[GGA-PBEsol] MoRuRhAl (P4mm): enthalpy of formation = -0.47 eV/atom
[TPSS] L12 ScIn3 (remark: doubtful: it includes the strain energy of another functional's geometry): enthalpy of formation = -0.34 eV/atom
[PET-OMat-S (machine-learned potential)] Mo2TaWN2 (P4mm): enthalpy of formation = -0.45 eV/atom
[PET-OMAD-S (machine-learned potential)] LiGaSb (P6_3/mmc): enthalpy of formation = -0.24 eV/atom
[DFT-LDA] RuRh (P-3m1): enthalpy of formation = -0.01 eV/atom
[vdW-DF-cx] GeCoSi (F-43m): enthalpy of formation = -0.25 eV/atom
[DFT-LDA] C40 VSi2 (P6_422): enthalpy of formation = -0.58 eV/atom; vs measured: formation enthalpy = -30 kcal/mol (298 K)
[GGA-PBEsol] In3W (Fm-3m): enthalpy of formation = 0.88 eV/atom